First-principles data

Crystal	Space group	System	Theory	Remark	Highest phonon wavenumber at q = 0 (without LO–TO splitting) [cm⁻¹]
SrNiRuGe<sub>2</sub>	I-4m2, no. 119	+1.5% biaxial strain in the (001) plane	MACE-MPA-0 (machine-learned potential)	without LO-TO splitting	232
Ru<sub>2</sub>CuAl<sub>3</sub>	Cmmm, no. 65	on the lattice of Ru2AuAl3	HSE06	without LO-TO splitting	362
Rh<sub>4</sub>Ni	I4/m, no. 87	-	HSE06	without LO-TO splitting	222
Ag2CdSnTe4	I-42m	-	GGA-PBEsol	without LO-TO splitting	179
Mg<sub>2</sub>AlGa<sub>3</sub>O<sub>8</sub>	R-3m, no. 166	-	r²SCAN	without LO-TO splitting	718
La<sub>2</sub>Ni<sub>3</sub>Ge	P-6m2, no. 187	+1% biaxial strain in the (0001) plane	GGA-PBEsol	without LO-TO splitting	237
Ga3BP4	R3m	-	GGA-PBEsol	without LO-TO splitting	717
Ca<sub>3</sub>Li<sub>2</sub>Zn<sub>2</sub>P<sub>4</sub>	P-3m1, no. 164	-	PET-OMat-S (machine-learned potential)	without LO-TO splitting	493
Rb<sub>2</sub>PtSe<sub>2</sub>	Immm, no. 71	+3.6% biaxial strain in the (100) plane, other dimensions held	r²SCAN	without LO-TO splitting	204
ScMnAsO	P4/nmm, no. 129	-	HISS	doubtful; without LO-TO splitting	504
CdZn3O4	R3m	-2.4% biaxial strain in the (11-20) plane	SevenNet-l3i5 (machine-learned potential)	without LO-TO splitting	562
Al<sub>3</sub>BN<sub>4</sub>	P-43m, no. 215	at 4.5 GPa	r2SCAN+D4	without LO-TO splitting	806
Mo<sub>4</sub>Se<sub>5</sub>Te<sub>3</sub>	P3m1, no. 156	-	r2SCAN+rVV10	without LO-TO splitting	346
InTe	Fm-3m	-	HSE06	without LO-TO splitting	80
Ba4Tl3InAs4	Cm	-	GGA-PBEsol	without LO-TO splitting	154
NaAu	Fm-3m, no. 225	-	LC-ωPBE	without LO-TO splitting	146